At the DFT (PBEsol) level, ordered TaAs₀.₅P₀.₅ (100) in Imm2, orthorhombic (film thickness 10.1 Å) shows an average nearest-neighbor distance of 2.490 angstrom, a geometric slab thickness excluding atomic radii of 8.777 angstrom and a min. internuclear distance of 2.362 angstrom.

According to r2SCAN meta-GGA, Hf substituting for Zr in ZrV2 in I41/amd (under +2.4% of biaxial strain in the (001) plane, 1 in 8) has a substitution energy of -0.17 eV.

According to HSE06@PBE, Si (111) (H-capped slab of thickness 12.5 Å) has an E_vac − E_CBM of 3.50 eV.

At the HSE06 hybrid DFT level, alpha-V₂O₅ (010) in Pmmn, orthorhombic (film thickness 17.3 Å) shows a VBM depth below vacuum of 7.64 eV.

At the r2SCAN+rVV10 level, a substitutional Sn atom in bcc Ta (1 of 32 replaced) shows a density of electronic states g(E) within roughly 0.4 eV on either side of the Fermi level of 1.149 states/eV per atom.

According to r2SCAN+D3(BJ), a neutral vacancy on the La sublattice in fluorite-type LaH₂ in Fm3̄m, cubic (48-site supercell) has a density of electronic states g(E) within roughly 0.4 eV on either side of the Fermi level of 0.285 states/eV per atom.

At the r2SCAN meta-GGA level, VRuN in I-4m2 (remark: doubtful: it includes the strain energy of another functional's geometry) shows a ΔHf of -0.40 eV per atom.

At the r2SCAN meta-GGA level, a neutral vacancy on the Sb sublattice (site 4 of 4) in InGa₅As₂Sb₄ in P3m1, trigonal (supercell size: 36 atoms, reference: pure elements) (remark: doubtful) shows an E_form of 3.11 eV.

According to r2SCAN meta-GGA, ordered Hf₀.₅Ti₀.₅SnO₄ in Imm2, orthorhombic has an average volume per atom of 11.8 A^3/atom.

At the r2SCAN+rVV10 level, a sheet of Sn2BiNbO6 in R3 (1 layer) shows a cleavage energy Ecl of 0.25 J m⁻².

At the rSCAN level, neutral Sn on the Pb site (site 1 of 2) in Pb₄SnTe₅ in C2/m, monoclinic (supercell size: 30 atoms, reference: pure elements) (remark: doubtful: it includes the strain energy of another functional's geometry) shows an E_form of 0.47 eV.

According to DFT-LDA, GaN (101̄0) (film thickness 8.4 Å) has a VBM depth below vacuum of 6.03 eV. When GaN (P63mc) is measured, the ionisation energy is 7.5 eV (p-type; sum of electron affinity and band gap).